Computed values

Calculations on a Ge1Si2 film passivated with H on one side and H on the other at an areal hole density of 2.1×10¹³ cm⁻² with VASP (PBE, rigid bands) yield a Stark shift ΔE_g of 90 meV, a V_gate of -1.49 V and a capacitive equivalent thickness of 1.72 nm.
Calculations on NiBe2 (I4/mmm, #139) with GGA-PBE yield a ρ_calc of 4.92 g/cm3, a decomposition energy (negative if stable) of 40 meV/atom, a cohesive energy per atom of 4.39 eV atom⁻¹ and a total density of states (TDOS) at E_F of 0.45 per eV per atom.